HSE06 ΔSCF on r2SCAN+rVV10 geometries gives a surface Ga atom (bonded to 3 O, and to N of the adsorbate; 1.0 Å below the adsorbate-free surface's top heavy atom) beside reacted Zr(NMe2)4 (turned into C8H25N4Zr (with H from the slab, on Ga and O)) on amorphous InGaZnO4 bearing 6.9 OH groups per square nanometer (adsorption density 0.86 nm⁻²) (remark: its lab check passed, but had no case like this; one small patch, and a learned potential made the glass; the surface is metastable, as it has a lower form; other products may be lower) a ΔBE(Ga 2p3/2) vs. the substrate peak of 0.21 eV.